When Sb$_{3}$B$_{5}$N$_{8}$ (space group P3m1, trigonal) is calculated with r2SCAN+D3(BJ), the mass density is 4.711 g/cm^3, the mean nearest-neighbour (NN) spacing is 1.773 Å, the lattice constant a is 2.744 Å, the length of lattice vector c is 28.72 Å and the average distance from the Sb site to the atoms in its nearest-neighbour shell is 2.142 Å.
When V$_{3}$Te$_{2}$Se (space group P-6m2, hexagonal) is calculated with PBE (remark: doubtful: it includes the strain energy of another functional's geometry), the heat of formation is -0.04 eV atom⁻¹.
We ran PBE+rVV10L on ordered Cd$_{0.5}$Hg$_{0.5}$BeS$_{2}$ (space group P3m1, trigonal) (-0.75% [0001] uniaxial strain) and found that its calculated VBM–CBM gap is 0.89 eV.
We ran PBEsol on AgScSe$_{2}$ (space group P4/mmm, tetragonal) and found that its D(E) averaged from about 0.2 eV below to about 0.2 eV above E$_{F}$ is 0.342 states/eV per atom.